Computed values

r²SCAN predicts that AuCu3Ba2Sb4 (P-4m2) has a ⟨q_Bader⟩(Ba) of 1.29 e, a ⟨q_Bader⟩(Cu) of -0.08 e, a ⟨q_Bader⟩(Au) of -0.69 e and a ⟨q_Bader⟩(Sb) of -0.41 e.